Computed values

At the HISS level, a Si dangling bond (backed by three Si, a centre of the Pb family) near the interface of SiO₂/Si₀.₇₅Ge₀.₂₅(110) strained to Si (0.7 Å into the Si0.75Ge0.25 from interface 2, total charge -1, reaction: Si-H → H in one of that atom's back bonds) (remark: one path at one site in one model; a carrier stays in the bands, so the reacting atoms have another charge; the same calculation in HSE06 missed its lab check) shows a ΔE‡ (forward) of 2.15 eV. At the HSE06-D3(BJ)//r²SCAN+rVV10 level, the etch reaction LaCl3(s) + 3 HBr(g) → LaBr3(g) + 3 HCl(g) of bulk LaCl3 [P63/m] (remark: only r2SCAN+rVV10 has a lab check's verdict) shows an energy of the overall reaction per atom removed of 3.43 eV. At the DFT (r2SCAN) level, interstitial H in amorphous Ga-Sn-O with an Ga/Sn atomic ratio of 1/1 (per-site values, averaged) (remark: a learned potential made the glass; not checked against measurements; some of its traps are shallow in r2SCAN, and may ionise in a larger cell) shows a reaction energy ΔE for converting the hydride to OH beside two trapped electrons in the -1 charge state of -1.09 eV. At the RPBE on r²SCAN geometries level, a Hf substitutional on Ir (HfIr) in IrO₂ [P4₂/mnm] (remark: not checked against measurements) shows a heat of solution of hafnium (references: bulk Hf and bulk Ir) of -7.06 eV. At the DFT (r2SCAN) level, a complex of a C substitutional on O and a vacant O site (CO–VO) in β-Ga₂O₃ (first O site 3-coordinate by Ga, mean 1.91 Å, second O site 4-coordinate by Ga, mean 2.01 Å, spin-only moments 1 μB (charge -1) and 0 μB (charge -2), charge -2 in a higher-lying local minimum) (remark: one charge is never the lowest (negative U); the host also self-traps holes; such values missed their lab check) shows a full width at half maximum of the emission band at 0 K for hole capture at charge -2 of 0.46 eV. At the HSE06-D3(BJ)//r²SCAN+rVV10 level, the etch step (*N)2ZrF2 + HF(g) + H2O(g) → (*N)ZrF3 + *NH + H2O(g) (HF breaking the Zr-N back bond, with H2O as the proton's relay; once the site has reacted with 1 HF; Zr in place of the reacting Si atom; the site also has a dative bond to *NH; the site also has a dative bond to *NH2) on β-Si3N4(0001) with 6.0 NH2 and 6.0 NH per nm² (1.50 nm² cell) (remark: not checked against measurements; a proton is already shared or passed in the adsorbed state) shows a combined adsorption energy E_ads of both molecules in the pre-reaction complex (negative if favourable) of -1.41 eV. At the ωB97X-D3(BJ) level, the reactant complex of the gas-phase abstraction Hf(N(CH3)2)3Cp + OH → Hf(CH3NCH2)(N(CH3)2)2Cp + H2O (doublet) shows a S − S(separated reactants) at 298 K and 1 bar of -155.6 J/(mol K), a Hf–O bond length (additional bond between the reactants) of 2.00 Å, a Hf-O Mayer bond order (extra bond between the reactants) of 1.12, a q_Hirshfeld (first reactant fragment) of 0.25 e and a net unpaired spin population on the atoms from the first reactant of 1.00. According to rev-vdW-DF2, the reaction Ti(CH3)Cl3* + AlI2* → Ti(CH3)Cl2* + AlClI2* on Al-terminated Al3Ti(110) (remark: this method puts whole depositions too far uphill) has a ΔE_rxn (species adsorbed separately) of 0.28 eV. At the ωB97M-V//ωB97X-D3(BJ) level, the gas-phase reaction RuOF₄ + (CH₃)₃CNH₂ → RuO((CH₃)₃CNH)F₃ + HF shows an Eckart tunnelling factor κ at 100 °C for the highest TS of 1, an Eckart tunnelling factor κ at 200 °C for the highest TS of 1, an Eckart tunnelling factor κ at 300 °C for the highest TS of 1 and an Eckart tunnelling factor κ at 400 °C for the highest TS of 1. According to r²SCAN on HSE06 geometries, a complex of a Zr substitutional on Al and H in an interstitial position (Zr_Al–Hᵢ) in sapphire (Al₂O₃) (charge -1, spin 1/2, about C1 symmetry, nucleus: O with 3 Al at 1.81 to 1.90 Å and 1 Zr at 2.11 Å, 2.11 Å from the atom with the most spin) (remark: in a test radical the isotropic part was over 25% off the all-electron value) has an isotropic part of the ¹⁷O hyperfine tensor of -2.75 MHz and an anisotropic part b of the ¹⁷O hyperfine interaction (A∥ = a_iso + 2b) of -5.39 MHz. At the r²SCAN+rVV10 level, an individual Co adatom at the Os(0001) B-step with triangular microfacets (remark: this method missed its lab check on barriers) shows an upper-terrace surface diffusion activation energy, hop mechanism of 0.246 eV and a diffusion barrier for hopping along the lower step edge of 0.549 eV. At the r²SCAN+rVV10 level, a loss peak (mostly the rock of CH3 bonded to N) in the infrared difference spectrum (after less before, reacting groups only, field normal to the surface, 20 cm-1 line width) of the step (O)2Hf(NEtMe)2* + H2O → (O)2Hf(NEtMe)(OH)* + HNEtMe (earlier: Hf(NEtMe)4 binds at O-H and loses NEtMe as HNEtMe, then the grafted group loses NEtMe as HNEtMe to another O-H) on amorphous SiO₂ with 4.1 OH/nm² (cell area 1.5 nm²) (remark: such values missed their lab check in r2SCAN+rVV10; one small patch, and a learned potential made the glass; the product may have lower forms) shows a ν̃_harm of 1237 cm-1.